Computed values

With PBE0-D3(BJ)/SMD//B3LYP-D4 with no outer waters, we obtain for the aqueous conversion of [Co(CH2N5)(OH)(H2O)3] (trigonal bipyramidal, quartet, ligand bound by 1 ring N) to [Co(CH2N5)(OH)(H2O)4] (octahedral, quartet, ligand bound by 1 ring N) (balanced by liquid water; ligand, in any protonation state: 5-aminotetrazolate) (remark: not checked against measurements) a standard Gibbs energy change at 25 °C of 10.9 kJ/mol.